Computed values

compound & symmetry & system & functional & remark & result \\
\hline
NbAs (niobium arsenide) & I41md, #109 & suspended (001)-oriented film, 1.77 nm in thickness,, at 300 K, transport along the less conducting in-plane <100> axis, 12 atomic planes, top and bottom surfaces differ, upper one terminated by Nb & r2SCAN meta-GGA & not checked against measurements; magnetic here, unlike the bulk, perhaps spuriously & ballistic conductance per width G/W at -0.2 eV relative to the Fermi level 7.84 G₀/nm; ballistic conductance per width G/W at -0.1 eV relative to the Fermi level 7.00 G₀/nm; ballistic conductance per width G/W at +0.1 eV relative to the Fermi level 4.21 G₀/nm; ballistic conductance per width G/W at +0.2 eV relative to the Fermi level 4.63 G₀/nm \\
ZnO (zinc oxide) & - & vanadium substituting for zinc, charge +2, spin 1/2, about Cs symmetry, nucleus: Zn with 4 O at 1.94 to 2.10 Å, 3.28 Å from the atom with the most spin, mean of 4 alike & HSE06 hybrid DFT & - & ⁶⁷Zn quadrupolar coupling constant C_Q 22.9 MHz; asymmetry of the EFG tensor 0.11; net spin within the atom's Voronoi cell 0.002 electrons; PAW-sphere s spin population of the atom 0.001 electrons; p-orbital spin population in the atom's PAW sphere 0.001 electrons \\
hydroxylated α-cristobalite SiO2(101) (4.9 OH/nm², single silanols) & - & etch step (*O)2(*S)SiF + HF(g) + H2O(g) → (*O)2SiF2 + *SH + H2O(g) (HF breaking the Si-S back bond, with H2O as the proton's relay; S in place of one of the site's O neighbours), 1.63 nm² supercell & transition-state theory on HSE06-D3(BJ)//r2SCAN+rVV10 & r2SCAN+rVV10 missed its lab check on barriers; the products lie above the transition state & base-10 logarithm of the first-order rate constant in s⁻¹ for reaction of the adsorbed reactant at 25 °C -4.9; base-10 logarithm of the first-order rate constant in s⁻¹ for reaction of the adsorbed reactant at 250 °C 2.3; base-10 logarithm of the first-order rate constant in s⁻¹ for reaction of the adsorbed reactant at 600 °C 6.2 \\
appearance of F⁺ from gaseous PF2Br under electron impact (co-products: PFBr + 2 e⁻) & - & - & PBE0-D3(BJ)//ωB97X-D3(BJ) & not checked against measurements & thermochemical threshold at 0 K 22.49 eV \\
isolated neutral Nb–W atom pair & - & lowest-energy state found, ratio of the interatomic potential to the unscreened nuclear repulsion & scalar-relativistic r2SCAN & not checked against measurements; lacks spin-orbit coupling, which matters here & screening function at an interatomic distance of 1.1 Å 0.00322; screening function at an interatomic distance of 1.2 Å 0.00207; screening function at an interatomic distance of 1.3 Å 0.00129; screening function at an interatomic distance of 1.4 Å 0.000748; screening function at an interatomic distance of 1.5 Å 0.000386; screening function at an interatomic distance of 1.6 Å 0.000151 \\
clean Cu(111) surface & - & reaction HfCl4 → HfCl3* + Cl* at a full inhibitor layer of butanethiol (bound by BuSH → C4H9S* + ½ H2; 6.1 per nm²), 1.48 nm² surface unit cell & r2SCAN+rVV10 & an inhibitor lifts off the surface, over an unknown barrier; includes a rearrangement of the surface; the inhibitors move aside, over an unknown barrier & length of the reacting Hf–Cl bond in the transition-state structure 3.44 Å; length of the reacting Cl–Cu bond in the transition-state structure 3.45 Å \\
In-Ga-Zn oxide (amorphous, 4:2:3 metal atomic ratio) & - & Zn atom (neighbours O at 1.94, 2.06 and 2.08 Å; H at 1.63 Å; nearest metal In at 3.13 Å; 1.63 Å from the defect) at interstitial H (charge -1; as H on metal; nearest metals Zn at 1.6 Å, In at 1.9 Å, In at 2.4 Å, In at 3.1 Å and In at 3.2 Å) & r2SCAN meta-GGA & such values missed their lab check; a learned potential made the glass; usually not the lowest form at this charge; includes a lasting rearrangement of the glass & C_Q (e²qQ/h) of ⁶⁷Zn -19.2 MHz; asymmetry η_Q of the quadrupole coupling tensor 0.50 \\
InGaZnO4 (IGZO) & P2/m, #10 & Al(Ga)-N(O), ordered cations, ground-state configuration in each charge state & DD-r2SCAN & the pair may not be bound; not checked against measurements & min eig(P_ij), elastic dipole tensor, q = -1, E_F − E_VBM = 0 (positive for expansion) -3.0 eV; middle principal elastic dipole moment at charge -1, Fermi level at VBM (sign convention: positive expands the crystal) -2.0 eV; largest eigenvalue of the defect force-dipole tensor at charge -1, with the Fermi level at the valence band edge (positive when the defect expands the lattice) 0.0 eV \\
the reaction C2H2* + O* → CHC* + OH* on Co(0001) & - & - & rev-vdW-DF2 & - & TS C···H distance (bond cleavage) 1.42 Å; d_TS(H-O), forming bond 1.28 Å; imaginary frequency of the transition state (magnitude, rigid slab) 1629 cm-1; net charge on the adsorbate at the saddle point (Bader partitioning) -1.47 e; zero-point energy correction to the forward activation energy -0.15 eV \\
aqueous [Ru(C2H7O7P2)(H2O)5]²⁺ & - & octahedral, doublet, ligand bound by 1 phosphoryl O, protonated at alcohol O and phosphoryl O ×3; ligand, in any protonation state: 1-hydroxyethane-1,1-diphosphonate & B3LYP-D4/C-PCM with 12 explicit outer waters & - & avg. d(Ru–O_phosphoryl) 2.020 Å; d_avg(Ru–OH₂) 2.064 Å; hydrogen-bond number N_HB (donor: solute, acceptor: outer waters) 11; number of hydrogen bonds accepted from outer-sphere water molecules 3 \\
HfAl & Cmcm, #63 & Al(i) & r2SCAN meta-GGA & not checked against measurements & pressure derivative of the migration enthalpy, ∂H_m/∂p, for hops along b 3.2 Å^3; ν_0 (Vineyard), b-axis hop 18 THz; modulus of the imaginary phonon frequency at the saddle-point configuration, jump along [010] 3.7 THz \\
N_O in amorphous In-Ga-Zn-O (In:Ga:Zn = 1:2:1) & - & at an O site with original bond lengths of 1.85 and 1.86 Å (Ga–O) and 2.22 Å (In–O), E_F at the CBM, relative to ½N2 and ½O2 & HSE06 (relaxed in HSE06) & a learned potential made the glass; not checked against measurements, and a related check on crystals missed; one site in one model & defect formation energy, q = 0 4.59 eV \\